atomic Cl on the mono-H Ge(100) 2×1 dimer surface, coverage of 0.78 nm⁻²
functional: r2SCAN+rVV10
remark: a self-trapped state could be lower; the gap nearly closes, so it's sensitive to the cell and method
shortest bond from adsorbate Cl to surface Ge: 2.45 Å